First-principles data

formula & space group & system & theory & remark & result \\
\hline
In$_2$Ga$_3$PAs$_4$ & R3m, rhombohedral & at 6 GPa & HSE06 & - & theoretical lowest direct bandgap 1.289 eV \\
AlB2-type holmium diboride & - & -1% biaxial strain in the (0001) plane & MACE-MPA-0 (machine-learned potential) & - & strain-induced change in total energy 3.069 meV per atom; average in-plane stress (tensile positive) -4.264 GPa \\
Ga$_2$SiO$_5$ & Pnma, orthorhombic & -1% biaxial strain in the (010) plane & PBE & - & first-shell Ga bond distance (max.) 2.059 Å; strain perpendicular to the (010) plane 0.601 % \\
MgZnSe$_2$ & P3m1, trigonal & - & r2SCAN & doubtful: it includes the strain energy of another functional's geometry & heat of formation -1.14 eV per atom \\